r2SCAN gives neutral interstitial F in In2GaAl3Sb6 (P-4m2) (24-atom cell, from the pure elements) a formation energy of -2.88 eV.
PET-OMAD-S (machine-learned potential) predicts that a neutral Ti-site vacancy in WTi2SnS8 (C2/m) (36-atom cell, from the pure elements) has a formation energy of 5.75 eV.
r2SCAN predicts that a neutral Ge-site vacancy in Co3Ga3Ge (R-3m) (28-atom cell, from the pure elements) has a formation energy of 1.20 eV.
PET-MAD-S 1.6 (machine-learned potential) predicts that a neutral Bi-site vacancy (site 1 of 3) in La2RhAgBi4 (P-4m2) (32-atom cell, from the pure elements) (remark: doubtful: the cell's symmetry or starting geometry may have kept it from a lower structure) has a formation energy of 1.14 eV.
PET-MAD-S 1.6 (machine-learned potential) gives a neutral Si vacancy in K2SiAs2 (Ibam) (30-atom cell, from the pure elements) a formation energy of 2.75 eV.
r2SCAN predicts that a neutral La-on-Ag antisite (6-fold site) in LaAg3Sb2 (P-3m1) (36-atom cell, from the pure elements) has a formation energy of -0.97 eV.
optB86b-vdW predicts that a neutral Sc-site vacancy in ScTaCr4 (F-43m) (24-atom cell, from the pure elements) (remark: doubtful: it includes the strain energy of another functional's geometry) has a formation energy of 5.00 eV.
HSE06 gives a neutral Rb vacancy (6-fold site) in Rb4NiO4 (C2/m) (36-atom cell, from the pure elements) (remark: doubtful: it includes the strain energy of another functional's geometry) a formation energy of 2.46 eV.
optB88-vdW predicts that a neutral S-site vacancy (site 2 of 4) in Cd4HgS4Se (Cm) (30-atom cell, from the pure elements) (remark: doubtful: it includes the strain energy of another functional's geometry) has a formation energy of 2.63 eV.
r2SCAN predicts that a neutral Te-site vacancy (site 1 of 6) in MgCdZn4Te6 (P3m1) (48-atom cell, from the pure elements) has a formation energy of 2.55 eV.
SevenNet-l3i5 (machine-learned potential) gives a neutral In-site vacancy in Pt2CuIn (I4/mmm) (32-atom cell, from the pure elements) a formation energy of 2.46 eV.
r2SCAN predicts that neutral Cu on the In site in GdCu4In (F-43m) (24-atom cell, from the pure elements) has a formation energy of 0.90 eV.
HSE06 predicts that a neutral Ca-site vacancy in Ca2AgCu4As3 (P-4m2) (30-atom cell, from the pure elements) (remark: doubtful: it includes the strain energy of another functional's geometry) has a formation energy of 3.29 eV.
LAK predicts that a neutral Tl-on-Bi antisite in ScTl2BiSe4 (P2/m) (32-atom cell, from the pure elements) (remark: doubtful: it includes the strain energy of another functional's geometry) has a formation energy of 0.84 eV.
r2SCAN predicts that a neutral Te-on-Au antisite in Co2AuTe4 (I41/amd) (28-atom cell, from the pure elements) has a formation energy of 1.90 eV.
r2SCAN predicts that a neutral Ti interstitial in Ti5Al2N3 (R-3m) (40-atom cell, from the pure elements) has a formation energy of 4.46 eV.